First-principles data

Task: estimate the ωB97M-V/C-PCM//B3LYP-D4 with no outer waters result for the aqueous-phase conversion of [In(H2O)6]³⁺ to [In(C2H6O7P2)(H2O)4]⁺ by uptake of C2H6O7P2²⁻ and loss of 2 H2O (ligand, in any protonation state: 1-hydroxyethane-1,1-diphosphonate) (remark: the same calculation in ωB97M-V/SMD missed its lab check).
Answer: log₁₀ K_bind (25 °C) 36.6

Q: What does r²SCAN-D4/SMD//B3LYP-D4 with no outer waters give for the aqueous equilibrium [HfF5(H2O)2]⁻ + F⁻ ⇌ [HfF6]²⁻ + 2 H2O (remark: the same calculation in ωB97M-V/SMD missed its lab check; the method's mean absolute error on like measurements is 8.8 log units)?
A: The log₁₀ K_bind (25 °C) is 20.3.